DFT results

compound; symmetry; theory; result
orthorhombic RbGe₃As₃; Pnma, No. 62; r2SCAN+rVV10; "electron density of states mass 0.96 m_e; effective density of conduction states at 300 K 2.4e+19 per cm³; distance to the next conduction band 0.00 eV; hole mass 0.83 m_e; hole density of states mass 1.3 m_e; effective density of valence states at 300 K 3.8e+19 per cm³"
hexagonal CeCo₃B₂; P6/mmm, No. 191; r²SCAN; "states at the Fermi level per eV per atom of its element (Ce 5d) 0.59; states at the Fermi level per eV per atom of its element (Ce 4f) 1.01; states at the Fermi level per eV per atom of its element (Co 3d) 0.21; states at the Fermi level per eV per atom of its element (B 2p) 0.081"
trigonal Rb₃Er(PO₄)₂; P-3m1, No. 164; r²SCAN; "mean Bader charge (Rb) 0.88 e; mean Bader charge (Er) 2.31 e; mean Bader charge (P) 3.86 e; mean Bader charge (O) -1.58 e"
Rh4Zn; I4/m; r²SCAN; "interband ε2 (0.5 eV) 185; interband ε2 (0.75 eV) 113; interband ε2 (1 eV) 101; interband ε2 (1.25 eV) 87; interband ε2 (1.5 eV) 66; interband ε2 (2 eV) 36"